DFT results

| Formula | Symmetry | System | Method | Remark | Result |
|---|---|---|---|---|---|
| ordered Zr0.75Ti0.25NiGe | #215 | - | HSE06 | - | volume 16 A^3/atom |
| RbBS2 | #167 | (10-11) surface plane, 11.2 Å slab | HISS+SOC | - | CBM depth below vacuum 2.0 eV |
| Zr2CoSi2 | #12 | (010) surface plane, 5.8 Å slab | PBEsol | - | E_vac − EF 4.1 eV |
| Ni6Ag2SnPb11 | Pm | - | r2SCAN | - | volume 22 A^3/atom |
| Mg2Pd3Zn | P4/mmm | (110) surface, 8.4 Å film | r2SCAN-L | doubtful | average DOS within approximately ±0.2 eV of the Fermi level 0.365 states/eV per atom |
| CoCrP2 | #11 | (001) surface plane, 5.8 Å slab | LDA | - | net magnetic moment μ 0.3 μ_B/atom |
| WRh3Al2 | - | film with its surfaces parallel to the (101) planes, approximately 11 Å in thickness, {301}-oriented in the parent tetragonal frame, titanium in place of the outermost aluminum | HSE06 | - | E_vac − EF 3.7 eV |
| L12 CrPt3 | - | (311) surface plane, 4.7 Å slab | HISS | doubtful: the result may have an error that comes from the set-up or the analysis | maximum site-projected spin moment 3.452 μB |
| ordered BaAg2Sn1.5Ge0.5 | #115 | neutral germanium self-interstitial, calculated in a cell of 30 atoms | PBEsol | - | average DOS within approximately ±0.4 eV of the Fermi level 0.443 states/eV per atom |
| LuNi | #62 | (010) surface plane, 4.0 Å slab | HSE06 | - | E_vac − EF 3.3 eV |
| ordered Ta2W0.5Mo0.5 | - | film with its surfaces parallel to the (110) planes, ~9 Å thick, outermost W replaced by Cr | HSE06 | doubtful | E_vac − EF 4.6 eV |
| MgCN2 | R-3m | (11-20) surface, 6.5 Å film | r2SCAN | - | CBM depth below vacuum 1.6 eV |
| Nb8Pt | I4/mmm | (110) surface, 13.7 Å film | HSE06 | - | E_vac − EF 4.5 eV |
| TaNbCN | #156 | - | MACE-MPA-0 (machine-learned potential) | without LO-TO splitting | highest optical phonon frequency at Γ 481 1/cm |
| Zr4MoIr3 | I4/mmm | neutral Zr vacancy, 32-atom cell, from the pure elements | PET-OMat-S (machine-learned potential) | - | formation energy E_f 3.6 eV |
| L12 Pd3Sn | - | scandium substitutional on palladium, substitution level 1/24 | HSE06 | doubtful: it includes the strain energy of another functional's geometry | substitution energy -1.1 eV |